Calculated properties

Q: What does HLE17 give for MnAu2Ag6 (C2/m) (remark: doubtful)?
A: The spin polarisation of the electronic states near the Fermi level is -21.19 %.

Q: What does LDA give for MnO (manganese monoxide) (P-62m) (remark: doubtful)?
A: The spin polarisation of the electronic states near the Fermi level is 17.86 %.

Task: estimate the GGA-PBEsol result for the (001) PtNi2 surface (I4_1/amd) (slab thickness = 5.5 Å) (remark: doubtful).
Answer: spin polarisation of the electronic states near the Fermi level -56.34 %

Q: What does LDA give for the (010) MnRh6Al5 surface (Cmmm) (slab thickness = 6.3 Å) (remark: doubtful)?
A: The spin polarisation of the electronic states near the Fermi level is 2.57 %.